Calculated properties

formula & space group & case & theory & result & experiment \\
\hline
(10$\bar{1}$0)-oriented anti-NiAs-type NbN surface & - & 5.2 Å thick & GGA-PBE & workfunction 3.52 eV & NbN (phase not stated): work function = 3.92 eV \\
Zr3VN4 & P4/mmm & Pb substituting for V, 1 in 4 & PET-OMat-S (machine-learned potential) & substitution energy E$_{sub}$ 3.99 eV & - \\
(10$\bar{1}$0)-oriented Ni$_{2}$CaSi surface & P6$_{3}$/mmc & 3.4 Å thick & GGA-PBEsol & γ$_{surf}$ 1.88 J/m2 & - \\
Ti$_{3}$ZrSi$_{4}$ & Pm & Na substituting for Zr, biaxially strained by -2.4% in the ordered crystal's own (100) plane, 1 out of 4 & GGA-PBE & cell parameter a 5.186 Å; length of lattice vector b 3.599 Å; lattice parameter c 6.514 Å; ⟨d⟩ from the doped site to its 7 NNs 2.702 Å; change in cell volume per atom 0.345 % & - \\